am-Ga$_2$O$_3$, O atom (bonded to 3 Ga; 3.48 Å from the defect) at interstitial H (charge -1; as H on metal; nearest metals Ga at 1.6 Å, Ga at 2.5 Å, Ga at 2.6 Å, Ga at 2.8 Å and Ga at 3.7 Å) | r²SCAN (remark: such values missed their lab check; a learned potential made the glass; usually not the lowest form at this charge; includes a lasting rearrangement of the glass) | ¹⁷O C_Q 5.21 MHz | electric-field-gradient (EFG) asymmetry η 0.32
am-InGaZnO$_4$, O atom (bonded to 1 In, 1 Ga and 2 Zn at 1.89 to 2.30 Å), pristine, quenched model 3 | r²SCAN (remark: such values missed their lab check; a learned potential made the glass) | ¹⁷O C_Q 3.03 MHz | electric-field-gradient (EFG) asymmetry η 0.27
am-In$_2$O$_3$, O atom (bonded to 4 In; to 3 In without the defect; 3.79 Å from the defect) at interstitial H (charge -1; as a hydroxyl; nearest metals In at 2.6 Å, In at 2.7 Å, In at 2.8 Å, In at 2.9 Å and In at 2.9 Å) | LAK on r2SCAN geometries (remark: such values missed their lab check; a learned potential made the glass; it may ionize in a larger cell; metals trap two of the electrons, and in HSE06 such forms are almost never as stable as charge +1; includes a lasting rearrangement of the glass) | ¹⁷O C_Q -1.44 MHz
a-Ga-Zn-O (cation ratio Ga:Zn = 1:5), O atom (bonded to 1 Ga and 2 Zn; 3.01 Å from the defect) at interstitial H (charge +1; as a hydroxyl; nearest metals Zn at 2.6 Å, Zn at 2.7 Å, Zn at 2.8 Å, Zn at 3.0 Å and Zn at 3.0 Å) | LAK on r2SCAN geometries (remark: such values missed their lab check; a learned potential made the glass; includes a lasting rearrangement of the glass) | ¹⁷O C_Q 4.65 MHz